DFT results

| compound | space group | system | functional | remark | result | experiment |
|---|---|---|---|---|---|---|
| Sr13Ir2 | P-1 | - | r²SCAN | - | E_f -0.14 eV per atom | - |
| 3R-LaCuO2 | - | - | r²SCAN | - | bulk modulus 108 GPa | bulk modulus = 154 GPa (delafossite, powder, 298 K, 3rd-order Birch-Murnaghan fit, high-pressure XRD) |
| CuTaF6 | R-3 | (01-12) surface plane | the study of adsorption in HSE06+D4 (starting from r2SCAN+rVV10's structures) | - | E_ads of CO (HSE06+D4) -1.12 eV | - |
| Li18PdTa17O36 | P3m1 | - | r²SCAN | - | shear modulus of elasticity 91 GPa; Young modulus 231 GPa | - |
| AgCdInS3 | I-42d | - | r²SCAN | - | mean atomic volume 24.8 Å^3/atom | - |
| LiMnI3 | C2/m | - | r2SCAN+rVV10 | - | E_f -0.98 eV per atom | - |
| Y3RuCu2 | P-3m1 | - | r²SCAN | - | mean atomic volume 20.3 Å^3/atom | - |
| NbIrB3 | Cmcm | - | r²SCAN | - | mean atomic volume 9.6 Å^3/atom | - |
| MnNiBi | F-43m | - | r²SCAN | - | maximum magnetic moment on an individual atom 4.02 Bohr magnetons; μ_0M_s 0.87 T; abs((N_↑ − N_↓)/(N_↑ + N_↓)) at EF 40 %; energy gain of the FM state over the most stable alternative spin configuration 131 meV per magnetic atom | - |
| CaFe6Al6 | Immm | - | r²SCAN | - | mean atomic volume 14.2 Å^3/atom | - |
| SrMg3Cr8F48 | P-1 | - | r2SCAN+U+rVV10 | - | mean atomic volume 12.4 Å^3/atom | - |
| Hf2ZrC3 | P-3m1 | (10-12) surface plane | r²SCAN | on (10−12), O next to Hf, H to C and Hf | H2O dissociation barrier relative to the adsorbed molecule at the r2SCAN level 0.29 eV; r2SCAN saddle-point energy for H2O dissociation -0.416 eV | - |
| GdMn3V4O12 | Im-3 | - | HSE | - | calculated electronic band gap 1.85 eV | - |
| ScCu3Al2 | P-3m1 | - | r²SCAN | - | mean atomic volume 14.4 Å^3/atom | - |
| Ba6Ca7 | R-3m | - | GGA-PBEsol | - | bulk modulus 13 GPa | - |
| Ta3AlB8 | P6/mmm | (0001) surface plane | RPBE | - | hydrogen adsorption energy calculated with the RPBE functional -0.27 eV | - |